First-principles data

1. Au₅K₂Cs₆Br₃ (P4/mmm): hybrid DFT (HSE06) computed least direct gap 1.56 eV, computed band gap with spin-orbit coupling 0.60 eV
2. GaGePN4 (R3): hybrid DFT (HSE06) computed least direct gap 4.91 eV, computed band gap with spin-orbit coupling 4.83 eV, density 4.76 g/cm³, energy above competing phases -74 meV/atom